{"formula": "h-BN-like ZnO with 16.7% Sr substitution on the cation sublattice, layers constrained to be planar", "case": "zero external stress, random alloy modelled by one Zn40Sr8O48 SQS", "xc": "DFT (LDA)", "remark": "not checked against measurements", "energy relative to the wurtzite phase [meV per formula unit]": 137.1}